Calculations on a surface Cu atom (bonded to 9 Cu, and to N of the adsorbate; 0.2 Å above the adsorbate-free surface's top heavy atom; one of 2 alike) beside the adsorbed product of the step Ti(NMe2)4 → Ti(NMe2)3* + NMe2* on pristine Cu(111) (coverage 1.14 per nm²) with r2SCAN ΔSCF on r2SCAN+rVV10 geometries (remark: its lab check passed, but had no case like this; the product may have lower forms) yield a core-level Cu 2p3/2 binding energy (from the Fermi level, calibrated to one measured line) of 932.45 eV, a core-level Cu 2p3/2 binding-energy shift (relative to the substrate's own line) of -0.36 eV, an initial-state part of the Cu 2p3/2 shift (relative to the substrate's own line) of -0.22 eV and a final-state (screening) part of the Cu 2p3/2 shift (relative to the substrate's own line) of -0.14 eV.